DFT results

Calculations on LiSn3Se4 (Pm-3m) with PBEsol with the coupling to phonons yield a γ of 10.38 mJ/(mol K²).
Calculations on Th2C2N (C2/m) with PBEsol with the coupling to phonons yield a γ of 5.84 mJ/(mol K²).